First-principles data

RhPt2 (space group I4/mmm)
functional: DFT (r2SCAN)
lattice parameter a: 2.754 Å
lattice constant c: 11.68 Å